Simulation summary

Ir<sub>5</sub>Pt (Cmmm), +2% equibiaxial strain in (001) by DFT-r2SCAN => frequency of the lowest Γ-point optical mode (negative values denote imaginary frequencies) 86.54 cm^-1